First-principles data

Compound	System	Method	Remark	Result
substitutional fluorine impurity (F_O) in amorphous InGaZnO$_{4}$	at an O site originally bonded to Ga at 1.89 Å, Zn at 1.95 Å, In at 2.12 Å, Fermi level at the conduction band minimum, against ½F2 and ½O2	HISS	a learned potential made the glass; not checked against measurements; one site in one model	E$_{f}$ (q = +1) -0.57 eV; E$_{f}$ (q = -1) 1.80 eV
CH$_{3}$C(O)CHCHCHCHCH/Mo(110)	-	RPBE//rev-vdW-DF2	the same calculation in rev-vdW-DF2 missed its lab check	ΔE$_{f}$ (vs. CH$_{4}$(g), H$_{2}$O(g), H$_{2}$(g)) 6.86 eV
CH$_{3}$C(CH)(O)O/Ru(10$\bar{1}$1)	-	optB88-vdW//rev-vdW-DF2	the same calculation in rev-vdW-DF2 missed its lab check	ΔE$_{f}$ (vs. CH$_{4}$(g), H$_{2}$O(g), H$_{2}$(g)) 2.14 eV